DFT results

the reaction HCOOH* → CHOH* + O* on Ru(0001) precovered with 1.3 PhEt per nm², 1.59 nm² cell, PhEt: ethylbenzene; optB88-vdW//rev-vdW-DF2 (remark: not checked against measurements; an adsorbed state may be short-lived); reaction energy with each species adsorbed separately: -0.49 eV
elementary step CH3NHCH* + * → CH3NHC* + H* on Mo(110); RPBE//rev-vdW-DF2 (remark: not checked against measurements); reaction energy with each species adsorbed separately: -0.54 eV